First-principles data

crystal	symmetry	case	functional	remark	result	measured
Sr2CoMoO6	I4/m	substitutional sodium on the strontium site, on 1 of 6 sublattice sites	r2SCAN meta-GGA	not the ground state	energy of substitution 3.41 eV	-
Sc4AsSe4	I4/m	(001) surface, film 8.1 angstroms in thickness	r2SCAN meta-GGA	-	work function Φ 3.71 eV	-
InSn3Se4	P4/mmm	neutral missing selenium atom (next to 4 In and 2 Sn), 32-atom simulation cell	r2SCAN meta-GGA	-	DOS within ~0.4 eV of E_F 0.202 states/eV per atom	-
TaNi4P2	P42/mnm	-	r2SCAN meta-GGA	-	DOS within ~0.4 eV of E_F 0.622 states/eV per atom	-
Hf2TiTe6	P-31m	-	DFT-LDA	doubtful: it includes the strain energy of another functional's geometry	heat of formation -0.76 eV atom⁻¹	-
M-type LuTaO4	-	substitutional lithium on the tantalum site, on 1 of 4 sublattice sites	DFT (PBEsol)	-	energy of substitution 12.21 eV	-
Mg5InY8Ga2	Cmmm	closely spaced dopants	TM	doubtful: it includes the strain energy of another functional's geometry	pair binding energy (negative = bound) 0.128 eV	-
Hf4AlC2Se	P-6m2	(11-20) surface, 5.0 Å film	HISS	-	work function Φ 3.58 eV	-
GaPO2S2	P1	substitutional tellurium on the sulfur site (site 1 of 2), on 1 of 12 sublattice sites	r²SCAN+rVV10	-	energy of substitution 1.32 eV	-
LiAuHg4In2S8	Pm	-	PBEsol+D3(BJ)	-	m_e* 0.19 mₑ	-
RuB	Immm	-	r2SCAN meta-GGA	-	heat of formation -0.35 eV atom⁻¹	-
Ti4Co5Ag	P4/mmm	-	r2SCAN meta-GGA	-	DOS within ~0.2 eV of E_F 0.786 states/eV per atom	-
Y4CoAg	C2/c	(100) surface, film 8.1 angstroms in thickness	r2SCAN meta-GGA	doubtful: the cells may differ in a second way, such as a distortion that only some of them made, so their differences needn't come from the stated change	work function Φ 3.15 eV	-
HfZrTiS6	-	substitutional chlorine on the sulfur site (next to 2 Hf and 1 Zr) in a sheet, doped with 5.56% chlorine	HSEsol	doubtful: the k-mesh, or the interpolation on it, may be too coarse	IP 5.87 eV	-
MnTe4	P4/mcc	-	DFT (PBEsol)	not the ground state; doubtful	average nearest-neighbor distance 2.797 Å; lattice constant c 6.812 Å	-
bcc Ta	-	substitutional hafnium dopant, on 1 of 32 sublattice sites	r2SCAN meta-GGA	-	energy of substitution 0.45 eV	-
Hf6MnSn2	P-62m	neutral missing hafnium atom (13-fold site), vs. pure elements, 27 atoms/cell	MACE-MPA-0 (machine-learned potential)	doubtful: it relaxed to a cell whose proportions differ from the given one's by over 8%	ΔE_f 2.20 eV	-
La6SbBi5	C2/m	-	r2SCAN meta-GGA	-	DOS within ~0.4 eV of E_F 0.120 states/eV per atom	-
SnSSe	-	substitutional bismuth on the sulfur site in a sheet, on 1 of 12 sublattice sites	HSE06 hybrid DFT	-	calculated maximum bandgap in the neighbourhood of the Fermi energy 0.816 eV; calculated HOMO-LUMO energy gap ΔE_HL 0.816 eV; total spin moment m_s of the cell 1 μ_B; maximum spin magnetic moment on a single atom 0.339 μ_B	-
Ta3W3Mo	Cm	substitutional niobium on the tungsten site (site 1 of 3), on 1 of 12 sublattice sites	r2SCAN meta-GGA	-	energy of substitution 0.03 eV	-
V5Al3	I4/mmm	(100) surface, film 9.1 angstroms in thickness	HSE06 hybrid DFT	-	work function Φ 4.53 eV	-
anti-ThCr2Si2-type La2BiO2	-	substitutional sodium on the bismuth site, on 1 of 5 sublattice sites	r2SCAN meta-GGA	-	unit-cell parameter a 4.127 Å; lattice constant c 13.93 Å; average distance from the dopant site to its 20 nearest neighbors 3.865 Å; relative change in volume per atom 0.306 %	-
RbNiInCl6	P312	-	SOGGA	-	calculated band gap E_g 1.38 eV	-
In6GaP7	P1	substitutional sulfur on the phosphorus site (site 2 of 4), on 1 of 14 sublattice sites	r²SCAN+rVV10	-	calculated maximum bandgap in the neighbourhood of the Fermi energy 0.960 eV; calculated HOMO-LUMO energy gap ΔE_HL 0.000 eV	-
Co2NiCu	I-4m2	-	HSE06 hybrid DFT	-	magnetization M 1.20 μ_B/atom	-
Al2O3	C2/c	(001) surface, film 11.6 angstroms in thickness	optPBE-vdW	-	calculated direct gap E_g,dir 3.702 eV	bulk Al2O3 (α (sapphire), R-3c): band gap = 8.8 eV
anticotunnite Mg2Si	-	substitutional gallium on the silicon site, on 1 of 16 sublattice sites	HSE06 hybrid DFT	-	DOS within ~0.4 eV of E_F 0.178 states/eV per atom	-
K2CdSbH	P21/m	(100) surface, film 14.1 angstroms in thickness	HSE06 hybrid DFT	-	specific surface energy 0.14 J m-2	-
NbZn	P4/nmm	-	r²SCAN+D3(BJ)+SOC	-	average volume per atom 16.3 Å³ per atom	-
LaCoC2	Amm2	(110) surface, film 11.8 angstroms in thickness	DFT (PBEsol)	-	specific surface energy 1.46 J m-2	-
ScIn3S6	P21/m	-	PET-OMat-S (machine-learned potential)	-	heat of formation -0.81 eV atom⁻¹	-
MgZn5Se2Te4	P3m1	-	r2SCAN meta-GGA	-	unit-cell parameter a 4.245 Å; lattice constant c 21.05 Å	-